We ran DFT-r2SCAN on an As vacancy with added 2 F near the interface of Al2O3 on As-terminated GaAs(001) (0.7 Å into the GaAs from interface 1, the upper As-terminated (001) face of GaAs against Al2O3) (remark: one site in one model; one charge is only metastable; includes a wider rearrangement of the stack; the defect moves or rebonds away from this site; the same calculation in HSE06 missed its lab check) and found that its transition level above valence band of GaAs (+1/0) is 0.89 eV.